1. Sc3InAl2N6 in C2/m, no. 12, neutral vacant nitrogen site (VN) (next to 3 Al and 3 Sc), 36-atom supercell, elemental reference states: HSE06 (remark: doubtful: it includes the strain energy of another functional's geometry) formation energy 4.50 eV
2. (001)-oriented NdTeCl surface in P4/nmm, no. 129, 8.0-Å-thick slab: PBEsol+SOC γ_surf 0.46 J m⁻²
3. VNICl3, sheet: HSE06 electron affinity χ 4.89 eV
4. ScGe, (001) film, about 10 Å thick: r2SCAN-L density of states within about 0.2 eV of the Fermi energy 0.760 states/eV per atom
5. IrRh4 in R-3m, Ag substituting for Rh (next to 3 Ir and 9 Rh), 1 in 28: r2SCAN substitutional energy 1.24 eV
6. RbLiCrO4 in P31c, neutral Rb vacancy, 42-atom cell: MN15-L M_tot per cell 1 μ_B, max. atomic spin moment ms 0.097 μ_B
7. (110)-oriented Zr2NbIn surface in P4/mmm, no. 123, 5.0-Å-thick slab: PBEsol γ_surf 1.69 J m⁻²
8. tetragonal platinous sulfide, lutetium replacing platinum (LuPt), 1/16 substitution: HSE06 computed max. energy gap near EF 1.427 eV, computed energy separation between the highest filled and lowest empty states 0.000 eV; vs experiment: undoped PtS (P42/mmc): band gap 0.64 eV (thermal gap)
9. (11-20)-oriented Pd2CuAl3 surface in P-3m1, no. 164, 8.5-Å-thick slab: OFR2 density of states within about 0.2 eV of the Fermi energy 0.368 states/eV per atom
10. (110)-oriented LaPdGa4 surface in Cmcm, no. 63, 8.3-Å-thick slab: PBEsol WF 3.53 eV
11. Nb2VMo in Fm-3m, no. 225: SevenNet-0 (machine-learned potential) lowest q = 0 optical phonon frequency ν_opt (minus sign if imaginary) 51.22 cm^-1
12. L12 TiIr3 in Pm-3m, W substituting for Ir, 1 in 24: vdW-DF2 (remark: doubtful: it includes the strain energy of another functional's geometry) substitutional energy 0.73 eV